Calculated properties

rhombohedral YNiAuZn (R3m)
functional: r2SCAN meta-GGA
remark: without LO-TO splitting
highest phonon wavenumber at q = 0 (without LO–TO splitting): 218 cm⁻¹

tetragonal Y₃Cd₂Ag (P4/mmm)
functional: r2SCAN+D3(BJ)+SOC
E_form: -0.39 eV/atom

K3InBr4 (I4/mmm)
functional: PET-OMat-S (machine-learned potential)
softest optical mode frequency at q = 0 (negative if unstable): 19.21 cm⁻¹

tetragonal AgAu₅TaNbS₈ (P4̄m2)
functional: AM05
volume: 25.5 A^3/atom